Calculated properties

Ba-substituted rocksalt SrO (4 Ba_Sr per 16-f.u. cell), SG P1, 1 SQS cell, unstressed, pc axes a ≤ b ≤ c by r2SCAN+rVV10 (remark: not checked against measurements) => lattice constant a 5.241 Å, lattice constant b 5.242 Å, lattice constant c 5.244 Å, volume per formula unit 36.02 Å³, largest deviation of a cell angle from 90° 0.2 degrees
rock salt Zn0.67Mg0.33O with Sn on 4.17% of the cation sites and compensating vacancies on 4.17% of the cation sites, stress-free, one quasi-random Zn28Mg16Sn2O48 cell by r²SCAN (remark: not checked against measurements) => lattice constant a 4.261 Å
B3-type GaN with cation-site occupancies of 16.7% Be and 16.7% Ge, 0 GPa, Ga32Be8Ge8N48 quasirandom supercell, single configuration by r2SCAN+rVV10 (remark: not checked against measurements) => lattice constant a 4.397 Å
perovskite BaTiO3 with 2 Sr for Ba and 2 Zr for Ti in 8 formula units, one quasi-random cell, stress-free, space group Cm, pseudocubic axes a ≤ b ≤ c by r2SCAN+rVV10 (remark: not checked against measurements) => lattice constant a 4.015 Å, lattice constant b 4.015 Å, lattice constant c 4.094 Å, volume per formula unit 65.98 Å³, mean bond angle at the anions that join octahedra 172.7 degrees, largest deviation of a cell angle from 90° 0.2 degrees